## Np2Pt2In in P4/mbm, (100) surface, 7.6 Å film
DFT (PBEsol) results
average nearest-neighbor distance ⟨dNN⟩: 2.822 Å
separation of the film's two opposite outermost atomic planes: 6.072 Å
shortest interatomic contact: 2.785 Å

## tetragonal Ga1 Hf1 Sc2(110) surface in P4/mmm, 9.0 Å film
r2SCAN meta-GGA results
average nearest-neighbor distance ⟨dNN⟩: 2.918 Å
separation of the film's two opposite outermost atomic planes: 7.070 Å
shortest interatomic contact: 2.882 Å

## rhombohedral Cu1 Ga4 Ir2 Sr1(11-20) surface in R-3m, 8.5 Å film
r2SCAN meta-GGA results
average nearest-neighbor distance ⟨dNN⟩: 2.577 Å
separation of the film's two opposite outermost atomic planes: 6.623 Å
shortest interatomic contact: 2.450 Å

## BaPdP in I41md, (100) surface, 4.4 Å film
r2SCAN meta-GGA results
average nearest-neighbor distance ⟨dNN⟩: 2.586 Å
separation of the film's two opposite outermost atomic planes: 3.540 Å
shortest interatomic contact: 2.303 Å

## CuMoO4 in Cmcm, (110) surface, 4.8 Å film
r2SCAN meta-GGA results
average nearest-neighbor distance ⟨dNN⟩: 1.793 Å
separation of the film's two opposite outermost atomic planes: 4.711 Å
shortest interatomic contact: 1.690 Å

## cubic Cu1 Pd1 Sc1 Sn1(110) surface in F-43m, 6.8 Å film
r2SCAN meta-GGA results
average nearest-neighbor distance ⟨dNN⟩: 2.738 Å
separation of the film's two opposite outermost atomic planes: 4.740 Å
shortest interatomic contact: 2.701 Å

## trigonal Al2 C2 La1(10-11) surface in P-3m1, 5.5 Å film
r2SCAN meta-GGA results
average nearest-neighbor distance ⟨dNN⟩: 2.145 Å
separation of the film's two opposite outermost atomic planes: 3.759 Å
shortest interatomic contact: 1.968 Å

## PtCu5 in P2/m, (001) surface, 12.5 Å film
r2SCAN meta-GGA results
average nearest-neighbor distance ⟨dNN⟩: 2.526 Å
separation of the film's two opposite outermost atomic planes: 10.47 Å
shortest interatomic contact: 2.491 Å

## CuAl2-type Ta2Ni(100) surface, 9.2 Å film
r2SCAN meta-GGA results
average nearest-neighbor distance ⟨dNN⟩: 2.519 Å
separation of the film's two opposite outermost atomic planes: 7.597 Å
shortest interatomic contact: 2.421 Å

## tetragonal Co1 Hf4 P1(101) surface in P4/mcc, 4.0 Å film
r2SCAN meta-GGA results
average nearest-neighbor distance ⟨dNN⟩: 2.527 Å
separation of the film's two opposite outermost atomic planes: 2.635 Å
shortest interatomic contact: 2.333 Å

## rhombohedral Ag1 Pt2 Sc4 Zn1(11-20) surface in R-3m, 4.7 Å film
r2SCAN meta-GGA results
average nearest-neighbor distance ⟨dNN⟩: 2.659 Å
separation of the film's two opposite outermost atomic planes: 2.445 Å
shortest interatomic contact: 2.594 Å

## C4 Ta2 Ti1 W1, (100)-oriented slab, about 9 Å thick, with Zr for the outermost Ti
DFT (PBEsol) results
average nearest-neighbor distance ⟨dNN⟩: 2.101 Å
thickness t measured between outermost atomic centres: 6.745 Å
separation between a replacement atom and the closest atom in the rest of the thin film: 2.191 Å

## tetragonal Ac1 Na1 Pb2 S4(100) surface in I4/mmm, 11.8 Å film
HSE06 hybrid DFT results
average nearest-neighbor distance ⟨dNN⟩: 2.811 Å
separation of the film's two opposite outermost atomic planes: 9.206 Å
shortest interatomic contact: 2.711 Å

## hexagonal Ta1 Ti5(10-10) surface in P-62m, 13.0 Å film
DFT (PBEsol) results
average nearest-neighbor distance ⟨dNN⟩: 2.775 Å
separation of the film's two opposite outermost atomic planes: 11.63 Å
shortest interatomic contact: 2.672 Å

## TiSi2-type titanium digermanide(110) surface, 6.5 Å film
r2SCAN meta-GGA results
average nearest-neighbor distance ⟨dNN⟩: 2.536 Å
separation of the film's two opposite outermost atomic planes: 6.139 Å
shortest interatomic contact: 2.516 Å

## tetragonal Al3 Nb1 Rh2(110) surface in P4/mmm, 4.2 Å film
r2SCAN meta-GGA results
average nearest-neighbor distance ⟨dNN⟩: 2.542 Å
separation of the film's two opposite outermost atomic planes: 2.122 Å
shortest interatomic contact: 2.489 Å